## SnTiCrO₆ (P4₂nm)
r²SCAN+U and HSE06 results
total IR intensity: 17133 km/mol
maximum polar-mode LO frequency ωLO: 822 cm-1